Calculated properties

[r2SCAN+rVV10 with HSE06 band edges] AlSb, Ti_{i}, at the chemical-potential limit giving the lowest formation energy, Δμ(Ti) = -0.97 eV (elemental reference) (remark: a lower state may be missing; not checked against measurements): energy of formation for net charge +2 with the electron chemical potential at the VBM = 0.81 eV, energy of formation for net charge +1 with the electron chemical potential at the VBM = 1.04 eV, energy of formation for net charge 0 with the electron chemical potential at the VBM = 2.64 eV, energy of formation for net charge -1 with the electron chemical potential at the VBM = 4.51 eV, energy of formation for net charge -2 with the electron chemical potential at the VBM = 6.78 eV, defect formation enthalpy with the Fermi energy at midgap = 1.92 eV
[r2SCAN+rVV10 with HSE06 band edges] orthorhombic Sb2Se3 in Pnma, C on Sb's site, on the 4c site with 5 Se neighbours at a mean 2.84 Å, in the growth that favours it most, with chemical potentials relative to the elements of 0 eV for C and -0.71 eV for Sb (remark: not checked against measurements): energy of formation for net charge +1 with the electron chemical potential at the VBM = 2.26 eV, energy of formation for net charge 0 with the electron chemical potential at the VBM = 3.22 eV, energy of formation for net charge -1 with the electron chemical potential at the VBM = 4.49 eV, defect formation enthalpy with the Fermi energy at midgap = 2.97 eV
[r2SCAN with HSE06 band edges + a polaron self-interaction correction] tetragonal rutile SnO2, Cl_{i}, at the chemical-potential limit giving the lowest formation energy, Δμ(Cl) = -1.2 eV (elemental reference) (remark: a lower state may be missing; not checked against measurements): energy of formation for net charge 0 with the electron chemical potential at the VBM = 6.67 eV
[r2SCAN with HSE06 band edges] MgO, Cl_{i}, at the chemical-potential limit giving the lowest formation energy, Δμ(Cl) = -1.2 eV (elemental reference) (remark: a lower state may be missing; the guest may have taken a host atom's site; not checked against measurements): energy of formation for net charge +1 with the electron chemical potential at the VBM = 4.78 eV, defect formation enthalpy with the Fermi energy at midgap = 8.05 eV